| Crystal | Case | Method | Remark | E_B(O 1s) − ⟨E_B(O 1s, defect-free film)⟩ [eV] |
|---|---|---|---|---|
| InGaZnO4 in the amorphous phase | O atom (of a hydroxyl; neighbours Ga at 1.96 Å (which has 4 O), Zn at 2.03 Å (4 O), In at 2.48 Å (5 O); H at 0.983 Å; 0.98 Å from the defect) at interstitial H (charge -1; as a hydroxyl; nearest metals Zn at 2.3 Å, Ga at 2.4 Å, Zn at 2.6 Å, Ga at 2.7 Å and Zn at 2.7 Å) | LAK ΔSCF on r²SCAN geometries | a learned potential made the glass; the structure isn't a minimum in HSE06; it may ionize in a larger cell; metals trap two of the electrons, and in HSE06 such forms are almost never as stable as charge +1; includes a lasting rearrangement of the glass; without the cell's charged background, about 0.2 eV higher per unit of positive charge | 1.72 |